{"compound": "C10H11NO3S", "space_group": "P-1", "method": "r²SCAN+rVV10", "formation energy from the elements [eV atom⁻¹]": -0.24}
{"compound": "CdInPuCl6", "space_group": "P-31c", "method": "r²SCAN+U", "formation energy from the elements [eV atom⁻¹]": -1.73}
{"compound": "Mn(IO3)2", "space_group": "P21", "method": "DFT (r2SCAN)", "formation energy from the elements [eV atom⁻¹]": -0.73, "expt.": "Mn(IO3)2 (phase not stated): formation enthalpy = -160 kcal/mol (298 K)"}
{"compound": "Ba₅GaPd₂", "space_group": "I4/mcm, no. 140", "method": "DFT (r2SCAN)", "formation energy from the elements [eV atom⁻¹]": -0.44}